Calculated properties

rhombohedral antimony in No. 166 / PET-OMAD-S (machine-learned potential) / compression modulus: 38 GPa; vs measured: bulk modulus 38.2 GPa (rhombohedral)
Nb3Ir in Pm-3n / DFT-PBEsol / DOS within ~0.2 eV of E_F: 0.683 states/eV per atom / polycrystalline shear modulus in the Voigt-Reuss-Hill approximation: 109.2 GPa / Hill Young's modulus E_H: 284.5 GPa / single-crystal elastic constant C11: 456.0 GPa / single-crystal elastic constant C12: 133.2 GPa / single-crystal elastic constant C44: 83.63 GPa